Calculated properties

Within r2SCAN+rVV10, a ferroelectric Pca2_1 Hf0.5Zr0.5O2(001) film sandwiched between Ti-terminated TiN(111) electrodes under short-circuit conditions (8 cation planes thick, ordered alloy, rock-salt TiN strained to fit the film, abrupt single-domain model, polarization counted from cubic fluorite, with W in place of the metal of the electrode's first plane at its top interface, polarized toward the top interface, planes counted from the interface that the polarization points away from) (remark: not checked against measurements) is found to have a polar cation–anion off-centring along the film normal in cation layer 2 of 0.30 angstrom, a polar cation–anion off-centring along the film normal in cation layer 3 of 0.31 angstrom, a polar cation–anion off-centring along the film normal in cation layer 4 of 0.31 angstrom, a polar cation–anion off-centring along the film normal in cation layer 5 of 0.31 angstrom, a polar cation–anion off-centring along the film normal in cation layer 6 of 0.32 angstrom and a polar cation–anion off-centring along the film normal in cation layer 7 of 0.32 angstrom.